Computed values

At the DFT-LDA level, Ti2Sn2S5Se3 in Pm (-2.4% uniaxial strain along [100], other dimensions held) shows an average DOS within approximately ±0.4 eV of the Fermi level of 0.294 states/eV per atom.

At the PBE+D3(BJ) level, Nb2 S8 Sn1 Zr1 in P3m1, #156 shows an average DOS within approximately ±0.4 eV of the Fermi level of 0.342 states/eV per atom, a shear modulus (VRH average) of 30.64 GPa, a Young's modulus (Voigt–Reuss–Hill average) of 74.34 GPa, a C11 of 146.6 GPa, a C12 of 32.52 GPa and a C13 of 10.84 GPa.